First-principles data

crystal, system, functional, Si–N distance to the 4 nearest N neighbors [angstrom], radial force constant kr between Si and each of its 4 nearest N neighbours [eV/Å²]
cubic BN, "silicon dopant on a boron site, q = +1", GGA-PBEsol, 1.69, 24.2